{"formula": "rhombohedral Y2Ir3Ga", "sg": "R-3m, No. 166", "xc": "HSEsol", "density of states within about 0.4 eV of the Fermi level [states/eV per atom]": 0.460}
{"formula": "orthorhombic Sr2FeO3", "sg": "Immm, No. 71", "xc": "r2SCAN+rVV10", "formation energy [eV per atom]": -2.5}
{"formula": "ScZr9In2", "sg": "P4/mmm", "case": "Pb substituting for In, 1 in 4", "xc": "r²SCAN", "density of states within about 0.4 eV of the Fermi level [states/eV per atom]": 1.081}
{"formula": "Ga2AlSb3", "sg": "P63mc", "case": "(10-10) surface, 3.7 Å film", "xc": "TM", "electron affinity [eV]": 3.7}
{"formula": "monoclinic CrAlSe3", "sg": "P2_1/m, No. 11", "case": "2D sheet, 1 layer", "xc": "LDA", "electron effective mass [electron masses]": 0.70}
{"formula": "hexagonal Sc3CoIn", "sg": "P6_3/mmc, No. 194", "xc": "HSE06", "density of states within about 0.2 eV of the Fermi level [states/eV per atom]": 0.730}
{"formula": "orthorhombic Fe5NiAl6(010)", "sg": "Cmmm, No. 65", "case": "6.0 Å film", "xc": "HSE06", "magnetic moment [μB per atom]": 1.1}
{"formula": "monoclinic La8Al2Ge(001)", "sg": "C2/m, No. 12", "case": "13.4 Å film", "xc": "PBEsol", "work function [eV]": 2.9}
{"formula": "tetragonal Sc2Mn2CSi2", "sg": "I4/mmm, No. 139", "xc": "PBEsol", "magnetic moment [μB per atom]": 0.2}
{"formula": "tetragonal MgCuP(001)", "sg": "P4/nmm, No. 129", "case": "6.1 Å film", "xc": "LAK", "calculated smallest direct gap [eV]": 0.668}
{"formula": "tetragonal SrCdCr2O8", "sg": "I-4m2, No. 119", "xc": "HSE06", "lattice constant a [Å]": 7.317, "lattice constant c [Å]": 6.411, "density [g/cm³]": 4.180, "mean distance to the nearest neighbour [Å]": 1.763, "mean distance from Sr to its 8 nearest neighbours [Å]": 2.523}
{"formula": "tetragonal VSiSb(100)", "sg": "P4/nmm, No. 129", "case": "3.5 Å film", "xc": "HSE12s", "calculated band gap [eV]": 0.3}
{"formula": "rhombohedral Tl3AsSe3(11-20)", "sg": "R3m, No. 160", "case": "4.9 Å film", "xc": "HSE06@PBE", "ionization energy [eV]": 4.9}
{"formula": "B2 RuAl", "sg": "Pm-3m", "case": "Be substituting for Al, 12.5% Be", "xc": "PBEsol", "remark": "doubtful", "density of states within about 0.4 eV of the Fermi level [states/eV per atom]": 0.815}
{"formula": "cubic Ba2TiSnO6", "sg": "Fm-3m, No. 225", "case": "neutral Ti_Sn center, 40-atom cell", "xc": "r²SCAN", "calculated widest gap near the Fermi level [eV]": 3.235, "calculated gap between filled and empty levels [eV]": 3.235}
{"formula": "orthorhombic In6NPSb4", "sg": "Pmm2, No. 25", "xc": "HSE06", "density of states within about 0.4 eV of the Fermi level [states/eV per atom]": 0.058}